| compound | symmetry | method | softest optical mode frequency at q = 0 (negative if unstable) [cm⁻¹] |
|---|---|---|---|
| CsF6HgIn | P312, no. 149 | PET-MAD-S 1.6 (machine-learned potential) | 46.48 |